First-principles data

When NaGaTe2 (I4/mcm) is calculated with r2SCAN+rVV10, the net magnetization is 0.0 Bohr magnetons per atom. We ran HSE06 on AlGa2N3 (Imm2, no. 44) and found that its net magnetization is 0.0 Bohr magnetons per atom. We ran r2SCAN+rVV10 on HfRe2N6 (I41/amd) and found that its net magnetization is 0.0 Bohr magnetons per atom. When Al4RhRu3Sc2 (P4mm, no. 99) is calculated with r2SCAN, the net magnetization is 0.0 Bohr magnetons per atom. When Co4UB4 (P4_2/nmc, no. 137) is calculated with r2SCAN (remark: the magnetic order is undecided), the net magnetization is 0.2 Bohr magnetons per atom. Experimentally, IrBaO3 (9R, C2/m) has a saturation moment per atom of 0.006 μB (single crystal, weak ferromagnetism, approximate, below Tc). When 5H-IrBaO3 is calculated with r2SCAN, the net magnetization is 0.2 Bohr magnetons per atom. We ran r2SCAN+rVV10 on SnGe4Si (P42/n) and found that its net magnetization is 0.0 Bohr magnetons per atom. We ran HSE06 on ordered Mg0.5Zn0.5Ta2O6 (Cmmm, no. 65) and found that its net magnetization is 0.0 Bohr magnetons per atom. We ran r2SCAN on ThOsAlH2 (P63/mmc) and found that its net magnetization is 0.0 Bohr magnetons per atom. We ran r2SCAN+rVV10 on PdBa2I2 (P-3m1, no. 164) and found that its net magnetization is 0.0 Bohr magnetons per atom. We ran r2SCANh on Ni2MgBaLi3K3Cs2As4S4 (P-1, no. 2) and found that its net magnetization is 0.0 Bohr magnetons per atom. We ran r2SCAN+rVV10 on Ti4ON (I4_1md, no. 109) and found that its net magnetization is 0.0 Bohr magnetons per atom. When TaGaLaBaN3 (Cmcm, no. 63) is calculated with r2SCAN, the net magnetization is 0.0 Bohr magnetons per atom. We ran PBEsol on La10Al2N5 (P4/mmm) and found that its net magnetization is 0.0 Bohr magnetons per atom. We ran r2SCAN on MgS2O3 (Pnma, no. 62) and found that its net magnetization is 0.0 Bohr magnetons per atom. We ran r2SCAN on Ta2Ba4O9 (P6_3/m, no. 176) and found that its net magnetization is 0.0 Bohr magnetons per atom.